DFT results

Crystal  Space group  System  Functional  Remark  Result
double perovskite Sr2AlTaO6  Fm-3m  Y substituting for Sr, 25% Y  r²SCAN  -  unit cell dimension a 7.757 Å; ⟨dNN⟩ (dopant site, 12-fold coordination) 2.704 Å; relative variation of the volume per atom -1.144 %
WSnS4  C2/m  -  r2SCAN+rVV10  doubtful: it includes the strain energy of another functional's geometry  enthalpy of formation -0.4 eV per atom
IrRhCoAl3  P4mm  -  r²SCAN  -  density of electronic states g(E) within roughly 0.4 eV on either side of the Fermi level 0.216 states/eV per atom; spin polarisation near the Fermi level 33.67 %; maximum site-projected spin moment 0.680 Bohr magnetons
ZnCd5Be2S4Te4  Cm  -  HSE  -  calculated electronic band gap 1.5 eV